GGA-PBEsol gives Al4 As3 P1 (space group Amm2) an a-axis lattice constant of 3.976 angstrom, a lattice parameter b of 7.952 angstrom and a c of 11.24 angstrom. GGA-PBE predicts that Si substituting for Al (SiAl) (next to 11 Al, 2 Cu and 2 Ir) in Al8 Cu2 Ir1 Pt1 (space group C222) (1/24 substitution) has an a-axis lattice constant of 5.000 angstrom, a lattice parameter b of 8.593 angstrom, a c of 8.646 angstrom, a doped-site bond distance d_avg, averaged over the 15 nearest neighbours of 2.964 angstrom and a relative change in volume per atom of -0.393 %. r²SCAN gives Ba1 Hf2 O6 Pb1 (space group P4/mmm) an a-axis lattice constant of 4.142 angstrom, a c of 8.279 angstrom, a density of 9.322 g/cm3, an average distance from each atom to its closest neighbor of 2.237 angstrom and a mean nearest-neighbour (NN) distance of lead for a coordination number of 12 of 2.921 angstrom. GGA-PBE gives Br1 Cs4 P1 (space group R-3m) an a-axis lattice constant of 6.240 angstrom, a c of 29.00 angstrom, a density of 3.273 g/cm3, an average distance from each atom to its closest neighbor of 3.558 angstrom and a shortest interatomic distance d_min of 3.349 angstrom. r²SCAN predicts that a substitutional Sc impurity (ScTi) in α-Ti (1/36 substitution) has an a-axis lattice constant of 2.946 angstrom, a c of 4.645 angstrom, a doped-site bond distance d_avg, averaged over the 12 nearest neighbours of 2.952 angstrom and a relative change in volume per atom of 0.914 %. PBE+D3(BJ) gives P substituting for Te (PTe) (site 1 of 4) in Pd2 Se2 Te4 Ti1 (space group P3m1) (1/16 substitution) an a-axis lattice constant of 3.848 angstrom, a c of 15.98 angstrom, a doped-site bond distance d_avg, averaged over the 3 nearest neighbours of 2.407 angstrom and a relative change in volume per atom of -1.073 %. GGA-PBEsol gives Te substituting for Sb (TeSb) in As1 Ga3 P1 Sb1 (space group P3m1) (Te doping level: 25%) an a-axis lattice constant of 4.079 angstrom, a c of 9.977 angstrom, a doped-site bond distance d_avg, averaged over the 4 nearest neighbours of 2.689 angstrom and a relative change in volume per atom of 1.232 %. r²SCAN predicts that N substituting for O (NO) (site 3 of 3) in a sheet of As1 O4 Sb1 (1/16 substitution) has an a-axis lattice constant of 4.911 angstrom, a lattice parameter b of 6.975 angstrom, a height difference Δz between the highest and lowest atoms of 3.349 angstrom, an average distance from the dopant atom to the nearest neighboring atom of 1.809 angstrom and an areal strain based on area per atom of 1.052 %. r²SCAN predicts that Fe substituting for Zn (FeZn) (site 3 of 5) in Mg1 O6 Zn5 (space group Cm) (Fe doping level: 6.67%) has an a-axis lattice constant of 11.82 angstrom, a lattice parameter b of 3.260 angstrom, a c of 7.626 angstrom, a doped-site bond distance d_avg, averaged over the 4 nearest neighbours of 1.981 angstrom and a relative change in volume per atom of 0.374 %. GGA-PBE predicts that Cs2 F1 I1 (space group R-3m) has an a-axis lattice constant of 4.812 angstrom, a c of 25.07 angstrom, a density of 4.080 g/cm3, an average distance from each atom to its closest neighbor of 3.351 angstrom and a shortest interatomic distance d_min of 3.205 angstrom. GGA-PBEsol gives Li substituting for Zn (LiZn) in Mg3 S4 Zn1 (space group P-6m2) (1/4 substitution) an a-axis lattice constant of 4.231 angstrom, a c of 10.57 angstrom, a doped-site bond distance d_avg, averaged over the 5 nearest neighbours of 2.588 angstrom and a relative change in volume per atom of 0.429 %. GGA-PBE gives Zn substituting for Ag (ZnAg) in 3R-AgCrO2 (1/7 substitution) (remark: not the ground state) an a-axis lattice constant of 3.000 angstrom, a c of 18.83 angstrom, a doped-site bond distance d_avg, averaged over the 2 nearest neighbours of 2.159 angstrom and a relative change in volume per atom of -0.565 %.